First-principles data

Pt3B2 [R-3c, #167], (10-10) facet, 5.1 Å thick layer / r2SCAN meta-GGA / work function Φ: 4.9 eV
MgSnO2 [Ama2], N substituting for O (next to 1 Mg and 3 Sn), 1 in 16 / optPBE-vdW / substitution energy: 4.5 eV
SnGe2Te3 [Cm, #8], Li at the Ge position (Li_Ge) (site 4 of 4), sublattice concentration 1/12 / HSE06 hybrid DFT (remark: doubtful: it includes the strain energy of another functional's geometry) / substitution energy: -1.6 eV
Ca2N (dicalcium nitride) [R-3m, #166], P at the N position (P_N), sublattice concentration 1/16 / DFT (PBEsol) / electronic density of states near the Fermi level (within about 0.4 eV): 0.323 states/eV per atom
PtGeS [Pca21, #29], (010) facet, 11.8 Å thick layer / HSE06 hybrid DFT / electron affinity (EA): 4.3 eV
LaNiO6I [P312], (11-20) surface, 10.4 Å film / DFT-LDA / net magnetization: 0.1 Bohr magnetons per atom
ZrTiGe2O8 [Cmm2] / HSE06 hybrid DFT / calculated minimum direct band gap: 3.621 eV
PtLaAs [I41md, #109] / r2SCAN meta-GGA / ΔE_f: -1.5 eV/atom
CoPt2Ni [Cm] / DFT (PBEsol) (remark: doubtful: it relaxed to a cell whose proportions differ from the given one's by over 8%) / electronic density of states near the Fermi level (within about 0.4 eV): 1.287 states/eV per atom / electron spin polarization in an energy window around E_F: -44.29 % / largest on-site spin moment: 1.924 μ_B
RbLiZnO2 [I-4m2], (100) surface, 5.2 Å film / HISS (remark: doubtful: it includes the strain energy of another functional's geometry) / specific surface energy: 0.9 J/m²
HfSSe [C2/m, #12], sheet, 2 layers thick / r2SCAN meta-GGA / ionization potential (IP): 6.1 eV
PtNb2 [I4/mcm, #140], (101) facet, 8.0 Å thick layer / HSE06 hybrid DFT / work function Φ: 4.3 eV
SnCd4S3Te2 [Cm, #8], neutral vacant Cd site (Va_Cd) (site 4 of 4), periodic cell with 30 atoms / r2SCAN meta-GGA / electronic density of states near the Fermi level (within about 0.4 eV): 0.218 states/eV per atom
RhTe6Br3 [R-3c, #167], Se at the Br position (Se_Br), sublattice concentration 1/12 / r2SCAN+D3(BJ) / cell parameter a: 14.76 angstrom / lattice parameter c: 9.806 angstrom / ⟨d_NN⟩ (dopant site, 2-fold coordination): 2.635 angstrom / relative variation of the volume per atom: -0.474 %
Ge5Si9C2 [Pm, #6], neutral Si antisite on the Ge site (Si_Ge) (next to 2 Ge and 2 Si), vs. pure elements, 32 atoms/cell / HSE06 hybrid DFT (remark: doubtful: it includes the strain energy of another functional's geometry) / defect formation energy: -0.2 eV
SiN2 [Pa-3] / PET-OMat-S (machine-learned potential) / ΔE_f: -0.6 eV/atom
Ag3KTe2 [C2/m, #12], (110) facet, 13.0 Å thick layer / r2SCAN meta-GGA / nearest-neighbor distance averaged over all atoms: 2.880 angstrom / slab thickness between the outermost nuclei: 11.88 angstrom / minimum distance between any two atoms: 2.635 angstrom
ZnNiRhTa [I-4m2, #119] / WC / electronic density of states near the Fermi level (within about 0.2 eV): 0.576 states/eV per atom / ⟨v_F⟩: 1.726 10⁵ m/s
Zn2BeSSe2 [Imm2, #44], (100) facet, 5.7 Å thick layer / HSE06 hybrid DFT / ionization potential (IP): 6.3 eV
Si2CGe [Pmc21, #26], neutral Ge antisite on the Si site (Ge_Si) (site 3 of 4), periodic cell with 32 atoms / DFT-LDA / electronic density of states near the Fermi level (within about 0.4 eV): 0.088 states/eV per atom
BeTl2GeTe4 [I-42m] / HSEsol / calculated minimum direct band gap: 0.865 eV / harmonic average of the effective mass of holes over crystal directions: 0.497 m0
Au6Cu2Ga [C2/m], neutral Au-on-Cu antisite, 36-atom cell / DFT (PBEsol) / electronic density of states near the Fermi level (within about 0.4 eV): 0.291 states/eV per atom
Ba4PI5 [C2/m, #12], (100) facet, 10.1 Å thick layer / HSE06 hybrid DFT / electron affinity (EA): 2.6 eV
InCoSc2 [P4/mmm, #123], (110) facet, 8.9 Å thick layer / DFT-LDA / net magnetization: 0.0 Bohr magnetons per atom
Co5Ta [Cmmm, #65], (100) facet, 5.3 Å thick layer / PBEsol+DMFT / largest long-lived d-shell local moment in the paramagnetic state: 1.408 μ_B / largest equal-time local magnetic moment of any d shell: 1.797 μ_B / quasiparticle mass enhancement: 3.453
InTlBr3 [R3, #146], Al at the Tl position (Al_Tl) (site 1 of 2), sublattice concentration 1/6 / WC (remark: doubtful: it includes the strain energy of another functional's geometry) / substitution energy: 1.5 eV
skippenite (Bi2Se2Te) [R-3m, #166], aluminum replacing bismuth, substitution level 1/14 / rVV10 / substitution energy: -0.4 eV
In3Al2As5 [C2/m] / DFT-LDA (remark: doubtful: it includes the strain energy of another functional's geometry) / ΔE_f: -0.1 eV/atom
Au2Pt3 [P-3m1, #164], neutral vacant Au site (Va_Au), periodic cell with 35 atoms / r2SCAN meta-GGA / mean outward displacement of first-shell atoms from the defect site: -0.053 angstrom / maximum atomic displacement in the host lattice: 0.064 angstrom
In2AgSc3 [P4/mmm, #123], neutral vacant Ag site (Va_Ag), periodic cell with 24 atoms / r2SCAN meta-GGA / electronic density of states near the Fermi level (within about 0.4 eV): 0.778 states/eV per atom
NbK2FrO4 [I-42m, #121] / DFT (PBEsol) / electron effective mass: 0.51 m0
SrMoO4 [Cmcm], (100) surface, 11.4 Å film / vdW-DF-cx / electron affinity (EA): 3.3 eV